DFT results

single carbon atom on the (110) face of molybdenum
functional: r²SCAN+rVV10
distance to the nearest Mo atom (at its lowest site): 1.99 Å
height above the clean surface's outermost atom (at its lowest site): 0.42 Å
Bader charge (at its lowest site): -1.41 e
magnitude of its Hirshfeld spin moment (at its lowest site): 0.00 μB

interstitial O in a stack of amorphous Ta$_2$O$_5$ sandwiched between TiN(001) electrodes, interface 2, 1.9 Å from the electrode's surface plane, 8.6×10¹³ /cm²
functional: PBEsol
remark: one site in one model; not checked against measurements
formation energy at the electrode's Fermi level (against O2 molecules): -2.68 eV

a-SiO$_2$ functionalized with OH at 4.1 groups/nm², C atom (in C4H12N, which has no bond to the surface; bonded to 3 H and C; one of 3 alike) of reacted tBuNH2 (turned into C4H12N (with H from the slab, with no bond to the surface)), coverage 0.69 × 10¹⁴ cm⁻²
functional: HSE06 ΔSCF on r²SCAN+rVV10 geometries
remark: its lab check passed, but had no case like this; one small patch, and a learned potential made the glass; the surface is metastable, as it has a lower form; other products may be lower
core-level C 1s binding energy (from the vacuum level of the adsorbate-free surface, calibrated to one measured line): 290.78 eV

β-Si$_3$N$_4$(0001) termination carrying 6.0 OH + 6.0 NH per nm², N atom (in C8H25HfN4; bonded to 2 C and Hf; one of 3 alike) of reacted Hf(NMe2)4 (turned into C8H25HfN4 (with H from the slab, on O)), coverage 0.67 × 10¹⁴ cm⁻²
functional: r²SCAN ΔSCF on r²SCAN+rVV10 geometries
remark: its lab check passed, but had no case like this; the surface is metastable, as it has a lower form; other products may be lower
core-level N 1s binding energy (from the vacuum level of the adsorbate-free surface, calibrated to one measured line): 402.85 eV
core-level N 1s binding-energy shift (relative to the substrate's own line): 0.03 eV
initial-state part of the N 1s shift (relative to the substrate's own line): -0.32 eV
final-state (screening) part of the N 1s shift (relative to the substrate's own line): 0.35 eV

SiBr$_2$Cl(ads) → SiBr$_2$(ads) + Cl(ads) on Si-terminated Mo$_5$Si$_3$(110)
functional: rev-vdW-DF2
remark: not checked against measurements
reaction energy (each species adsorbed separately): -0.87 eV

wurtzite-type Al$_{0.67}$Sc$_{0.33}$N with gallium substituted on 50% of the cation sites, no applied stress, one SQS realization with cell contents Ga$_{24}$Sc$_{16}$Al$_8$N$_{48}$, uniformly poled (one domain)
functional: LDA
remark: not checked against measurements
elastic constant C11: 294 GPa
elastic constant C12: 150 GPa
elastic constant C13: 133 GPa
elastic constant C33: 226 GPa
elastic constant C44: 81 GPa

gas-phase reaction MoCl5 + cyclo[OSiH2OSiH2OSiH2OSiH2] → Mo(OSiH2OSiH2OSiH2OSiH2Cl)Cl4, second reactant: a molecular model of a siloxane ring of four Si; surface modeled: silica
functional: ωB97X-D3(BJ)
activation entropy at 298 K and 1 bar (from separated reactants, doublet path): -216.2 J/(mol K)
zero-point contribution to the activation enthalpy (from separated reactants, doublet path): 4.8 kJ/mol

gas-phase reaction SiCl3(CH2CH2CH3) + cyclo[OSiH2OSiH2OSiH2] → SiCl2(CH2CH2CH3)(OSiH2OSiH2OSiH2Cl), second reactant: a molecular model of a siloxane ring of three Si; surface modeled: silica
functional: r²SCAN-D4//ωB97X-D3(BJ)
remark: not checked against measurements
reaction enthalpy at 298 K: -44.5 kJ/mol

the reaction Pt(CH3)2(cod)(g) + 1/2 Si2Cl6(g) → PtSi(s) + CH2CHCCH(g) + 1/2 C2H4(g) + 3/2 C2H2(g) + 2 CH3(g) + 3 HCl(g), cod: 1,5-cyclooctadiene
functional: optB88-vdW//rev-vdW-DF2
remark: this method missed its lab check, putting depositions too far uphill
electronic reaction energy: 10.65 eV
reaction free energy with each gas at 1 bar (200 °C): 4.69 eV
reaction free energy with each gas at 1 bar (300 °C): 3.62 eV
reaction free energy with each gas at 1 bar (400 °C): 2.55 eV

one lithium atom on an unsupported GaSe monolayer with one selenium vacancy on the upper side
functional: HSE06+rVV10 on r²SCAN+rVV10 geometries
remark: not checked against measurements
barrier to pass through the sheet from where it lands (from above): 1.07 eV
barrier to pass through the sheet from where it lands (from below): 1.16 eV

reaction Ru(acac)2(CO)2(g) + 6 Al(C2H5)3(g) → RuAl6(s) + 2 CH3CCC(CH3)O(g) + 11 C2H4(g) + 7 C2H6(g) + 2 CO(g) + H2(g) + 2 H2O(g), acac: acetylacetonate
functional: ωB97M(2) with measured sublimation enthalpies and rev-vdW-DF2's formation energy of the solid
remark: the same calculation in ωB97M-V missed its lab check
reaction enthalpy at 298 K: 7.44 eV

reaction C$_2$H(g) → CH(g) + C(g), parent molecule: ethynyl radical
functional: ωB97M-V//ωB97X-D3(BJ)
remark: not checked against measurements
bond dissociation energy at 0 K: 7.45 eV

LaRh$_3$B$_2$ in P6/mmm, r2SCAN-optimized geometry
functional: PBEsol + Boltzmann transport with a constant mean free path
remark: the same calculation in r2SCAN missed its lab check; so anisotropic that a polycrystal's value can lie far from the mean
apparent carrier density from the size of the mean Hall coefficient at 295 K: 1.74 ×10²² cm⁻³
Hall mobility at 295 K per nm of mean free path: 3.35 cm²/(V s)

w-GaN with 6.25% Zr and 2.08% compensating vacancies on the cation sublattice, relaxed lattice parameters and positions (zero stress), one Ga$_{44}$Zr$_3$N$_{48}$ SQS, no configurational averaging
functional: r²SCAN+rVV10
remark: not checked against measurements
electromechanical coupling kt²: 2.4 %

removal of SH from gaseous B(SH)$_3$ to leave B(SH)$_2$
functional: CCSD(T)//ωB97X-D3(BJ)
remark: not checked against measurements
bond dissociation energy at 0 K: 4.28 eV

clean GaN(000-1)-2×2 with Ga adatoms, reaction N2H4(g) → NH2* + NH2* (dissociative adsorption; NH2 goes to the N rest atom and NH2 to the Ga adatom) at an adatom and the nearest rest atom (bare Ga and bare N), 1.05 nm² cell
functional: r²SCAN+rVV10
Bader charge of the reacting Ga atom at the transition state: 1.66 e

SiO$_2$/4H-SiC(11$\bar{2}$0), C atom (bonded to 1 H at 1.10 Å and 3 Si at 1.83 to 1.86 Å; 0.8 Å into the 4H-SiC from the interface) in a stack
functional: HSE06 ΔSCF
remark: atoms' shifts narrowly missed their lab check; one small model of the interface
core-level C 1s binding-energy shift (relative to the mean line inside the 4H-SiC): -0.01 eV

F at the Σ11 (113)[1-10] symmetric tilt grain boundary in fcc Rh, 1.19 solute atoms per nm²
functional: PBEsol
remark: the same calculation in r2SCAN missed its lab check
segregation energy from its most stable site in bulk Rh (negative if bound) (most stable site): -0.80 eV

reaction H2* + Cl* → HCl* + H* on Si-terminated TiSi(210) (axes b < c < a)
functional: harmonic transition-state theory on optB88-vdW//rev-vdW-DF2
remark: the same calculation in rev-vdW-DF2 missed its lab check on barriers
log10 of the forward rate constant in s⁻¹ (200 °C, per site at unit coverages): -2.0
log10 of the forward rate constant in s⁻¹ (300 °C, per site at unit coverages): 0.5
log10 of the forward rate constant in s⁻¹ (400 °C, per site at unit coverages): 2.2
log10 of the backward rate constant in s⁻¹ (300 °C, per site at unit coverages): 10.6

wurtzite AlN in P63mc, Zn on Al's site, in its lowest form at each charge
functional: HSE06
remark: not checked against measurements
lowest principal value of the elastic dipole (positive if it expands the crystal) (charge 0): 2.5 eV
middle principal value of the elastic dipole (positive if it expands the crystal) (charge 0): 7.3 eV
highest principal value of the elastic dipole (positive if it expands the crystal) (charge 0): 7.3 eV

single Mg-for-Ni substitution 1.7 Å under the mixed Ni–Si termination of NiSi(111), indexed with b < a < c, Mg off-site after relaxation
functional: rev-vdW-DF2
remark: this method missed its lab check on pure metals; a host atom moved far off its site; metastable, as a structure with a displaced host atom lies lower
substitution energy (Mg taken from solid Mg, Ni returned to ferromagnetic solid Ni): 1.73 eV
segregation energy (from the like site 4.0 Å deep, negative if this site is favored): -0.71 eV

BPSG oxide with atomic ratios B/Si = 3/14 and P/Si = 2/14 (simulation cell Si$_{28}$B$_6$P$_4$O$_{75}$), one CH4 molecule, bottleneck in one cell, ring of 7 Si + 1 B + 3 P + 11 O, center 2.22 Å from the closest atom of the pristine glass, closest contact d(H–O) = 2.15 Å
functional: PBE0-D3(BJ) on r²SCAN+rVV10 geometries
remark: not checked against measurements; the glass is a bond-switching model
barrier to permeation (highest point of the easiest path through the glass, relative to the free gas): 0.93 eV
barrier to diffusion (highest point of the easiest path through the glass, relative to the lowest site): 1.22 eV

reaction Al(CH3)2* → Al(CH3)* + CH3* on Al/Ni-terminated NiAl(110) precovered with 6.4 CH per nm², surface cell area 0.94 nm²
functional: rev-vdW-DF2
remark: this method missed its lab check on clean surfaces' barriers; the layer rearranges into a lower form than its reference; the layer has a lower arrangement that the search missed
reverse activation barrier from the separately adsorbed products: 0.22 eV

zinc at the Σ13 (320)[001] symmetric tilt boundary of face-centered cubic Cu, most stable solute configuration, Γ = 1/0.69 atoms/nm²
functional: r2SCAN
shortest Zn-Cu distance from the solute: 2.67 Å
Bader charge of the Zn solute: 0.29 e
Voronoi volume of the Zn solute: 13.7 Å³

Gd–Sc co-doped polar o-phase Hf$_{0.5}$Zr$_{0.5}$O$_2$ (Pca2_1) with Gd on 6.25% and Sc on 6.25% of cation sites, compensated by vacancies on 3.12% of O sites, 0 GPa, Hf$_{14}$Zr$_{14}$Gd$_2$Sc$_2$O$_{62}$ quasirandom supercell, single configuration, single domain, 1-axis on the long axis, 3-axis on the polarization vector as defined from cubic fluorite
functional: r2SCAN
remark: not checked against measurements; the polar phase is strongly distorted
elastic constant C11: 309 GPa
elastic constant C22: 406 GPa
elastic constant C33: 401 GPa
elastic constant C23: 132 GPa
elastic constant C13: 98 GPa
elastic constant C12: 121 GPa

Br-loss channel forming LuBr⁻ in DEA to gaseous LuBr$_2$
functional: r²SCAN-D4//ωB97X-D3(BJ)
remark: not checked against measurements
thermochemical threshold energy at 0 K: 3.63 eV

La–Y co-doped polar o-phase ZrO$_2$ (Pca2_1) with La on 3.12% and Y on 3.12% of cation sites, compensated by vacancies on 1.56% of O sites, stress-free, single Zr$_{30}$LaYO$_{63}$ special quasirandom structure, collective polarization reversal through the Pbcm intermediate with oxygen crossing the cation planes
functional: r2SCAN
remark: the same calculation in r2SCAN+rVV10 missed its lab check; real films switch at far lower fields
intrinsic coercive field from the path's steepest slope (forward): 14.9 MV/cm
intrinsic coercive field from the path's steepest slope (backward): 15.0 MV/cm

Bi adatom on free-standing monolayer 2H-MoS$_2$
functional: dielectric-dependent range-separated hybrid r²SCAN
remark: such values missed their lab check
transition level above valence band (+1/0): 1.11 eV
transition level below conduction band (+1/0): 1.64 eV
transition level relative to the vacuum level (+1/0): -5.54 eV
transition level above valence band (0/-1): 2.93 eV
transition level below conduction band (0/-1): -0.18 eV
transition level relative to the vacuum level (0/-1): -3.73 eV

an isolated pair of neutral Si and I atoms, lowest electronic state found, spin-unrestricted
functional: scalar-relativistic r²SCAN
net number of unpaired spins (1.2 Å apart): 1
net number of unpaired spins (1.3 Å apart): 1
net number of unpaired spins (1.4 Å apart): 1
net number of unpaired spins (1.5 Å apart): 1
net number of unpaired spins (1.6 Å apart): 1
net number of unpaired spins (1.8 Å apart): 1

amorphous TiO$_2$ with 4.1 OH per 100 Å² of surface, reaction O-[C4H12NSi]* + MoO2Cl2 → O-MoOCl2(O[C4H12NSi])* at a full inhibitor layer of bis(dimethylamino)dimethylsilane (bound by SiMe2(NMe2)2 + H* → SiC4H12N* + C2H7N; 2.0 per nm²), less one molecule per cell,, 1.46 nm² surface unit cell, gas-phase pressure of 10 Pa
functional: transition-state theory on optB88-vdW//r²SCAN+rVV10
remark: not checked against measurements; one patch of a glass that a learned potential made; the product can fall back, so it assumes a further step that takes 1 s; with estimated vibrations
log10 of the net rate per site in s⁻¹, ignoring competing reactions (250 °C): -3.3
log10 of the net rate per site in s⁻¹, ignoring competing reactions (400 °C): -5.8
log10 of the net rate per site in s⁻¹, ignoring competing reactions (550 °C): -7.4

amorphous multicomponent oxide with In, Ga and Zn cations in a mole ratio of 2:2:1, O atom (bonded to 1 In, 1 Ga and 1 Zn at 1.87 to 2.15 Å), defect-free quenched configuration #8
functional: HSE06 on r²SCAN geometries
remark: such values missed their lab check; a learned potential made the glass
quadrupole coupling C_Q of ¹⁷O: 5.19 MHz

amorphous-phase Ga$_2$O$_3$, Ga atom (bonded to 4 O; 3.94 Å from the defect) at an O vacancy holding one H (charge +1; as H on metal; the missing O was bonded to 3 Ga; nearest metals Ga at 1.8 Å, Ga at 2.0 Å, Ga at 2.9 Å, Ga at 3.0 Å and Ga at 3.4 Å)
functional: r2SCAN
remark: not checked against measurements; a learned potential made the glass; without the cell's charged background, about 0.2 eV higher per unit of positive charge; with the core hole its sign may differ
initial-state Ga 1s binding-energy shift (relative to its element's mean in the defect-free film): 0.30 eV
initial-state Ga 1s binding-energy shift (relative to the same atom without the defect): 0.02 eV